First-principles data

Formula  Symmetry  System  Theory  Result
NbNi2Si3  P-4m2  -  DFT-PBEsol  density of states within about 0.2 eV of the Fermi energy 0.525 states/eV per atom; Voigt–Reuss–Hill shear modulus 65.45 GPa; E<sub>VRH</sub> 173.3 GPa; second-order elastic constant C<sub>11</sub> 271.7 GPa; second-order elastic constant C<sub>12</sub> 66.93 GPa; second-order elastic constant C<sub>13</sub> 136.1 GPa
Cu<sub>2</sub>AgPS<sub>4</sub>  No. 31  +1.6% strain applied along the [010] axis  DFT-r2SCAN  atomic volume 18.6 Å3/atom